Simulation summary

Compound; Space group; Case; Functional; Remark; Result
BaAgIn2Sn; #107; -; r²SCAN; -; "density 6.92 g/cm³; energy above competing phases -26 meV/atom; cohesive energy 3.09 eV/atom; states at Fermi level 0.23 per eV per atom"
SrMgPt; #62; (112) slab; r²SCAN; -; surface energy 0.78 J/m²
CaSmMgNbO6; #7; (010) slab; r²SCAN; 4f levels left out; ionization potential 6.61 eV
Rh7Ir2; #164; -; r2SCAN, from the optical spectrum; -; plasma energy of the free electrons 9.27 eV
BaGa2As2O7; #155; (0001) slab; r²SCAN; -; surface energy 0.66 J/m²
SrNb4O10; #1; -; Boltzmann equation in r2SCAN; -; "share of the lattice thermal conductivity that is tunnelling between modes in r2SCAN at 300 K 13.69 %; ratio of the best direction's lattice thermal conductivity to the worst's at 300 K by the Boltzmann equation in r2SCAN 1.60; lattice thermal conductivity in its worst direction at 300 K by the Boltzmann equation in r2SCAN 2.61 W/(m K); mean width of the phonons, as a share of their frequency, in r2SCAN at 300 K 2.4 %; mean lattice thermal conductivity at 300 K by the Boltzmann equation in r2SCAN 3.56 W/(m K)"
ordered Ba1.5Sr1.5SbN; #194; -; r2SCAN+rVV10; -; volume 30.0 Å³ per atom
Tb3GaO6; #36; -; r2SCANh; 4f moments left out; net magnetic moment 0.00 μB per atom